{"compound": "Cd5S4Te", "space_group": "I-4m2", "system": "on the lattice of Hg5S4Te", "method": "PBEsol", "nearest-neighbor distance averaged over all atoms [Å]": 2.585, "average Cd-site bond length (4 nearest neighbors) [Å]": 2.607}
{"compound": "ZrSi2O6", "space_group": "C2, No. 5", "system": "under uniaxial strain of +3.6% in the [010] direction, other dimensions fixed", "method": "PBEsol", "nearest-neighbor distance averaged over all atoms [Å]": 1.668, "minimum first-shell distance around Zr [Å]": 1.934, "maximum distance from Zr to its first-shell neighbors [Å]": 1.949}
{"compound": "lead selenide", "system": "two-dimensional structure, biaxially strained in plane by +2%", "method": "PBEsol", "nearest-neighbor distance averaged over all atoms [Å]": 2.769, "thickness t measured between outermost atomic centres [Å]": 2.821, "minimum first-shell distance around Pb [Å]": 2.769, "maximum distance from Pb to its first-shell neighbors [Å]": 3.118}
{"compound": "clinopyroxene magnesium metagermanate", "method": "PBEsol", "remark": "doubtful", "nearest-neighbor distance averaged over all atoms [Å]": 1.805}
{"compound": "NbTaO4", "space_group": "P-42_1m, No. 113", "system": "+1.5% shear deformation between [001] and [100]", "method": "PBE", "nearest-neighbor distance averaged over all atoms [Å]": 2.027, "minimum first-shell distance around Ta [Å]": 2.025, "maximum distance from Ta to its first-shell neighbors [Å]": 2.073}
{"compound": "VTa3O10", "space_group": "Amm2, No. 38", "system": "+2.25% equibiaxial strain in (100), other strain components zero", "method": "PBE", "nearest-neighbor distance averaged over all atoms [Å]": 1.838, "minimum first-shell distance around V [Å]": 1.735, "maximum distance from V to its first-shell neighbors [Å]": 2.009}
{"compound": "GeSiO4", "space_group": "P2_1, No. 4", "system": "under uniaxial strain of +3% in the [100] direction, other dimensions fixed", "method": "PBEsol", "nearest-neighbor distance averaged over all atoms [Å]": 1.665, "minimum first-shell distance around O [Å]": 1.620, "maximum distance from O to its first-shell neighbors [Å]": 1.755}
{"compound": "tantalum pentoxide", "space_group": "Cmmm, No. 65", "system": "+1% equibiaxial strain in (100), other strain components zero", "method": "r2SCAN", "nearest-neighbor distance averaged over all atoms [Å]": 1.948, "minimum first-shell distance around O [Å]": 1.914, "maximum distance from O to its first-shell neighbors [Å]": 2.230}